Calculations on LiInH₂F₂ (R3m) (at 4 gigapascals) with PET-OMAD-S (machine-learned potential) yield a V/N of 10.2 Å³/atom. With PW91, we obtain for InCuAgNi₃ (P6̄m2) (at 5 gigapascals) a computed E_g of 0.00 eV.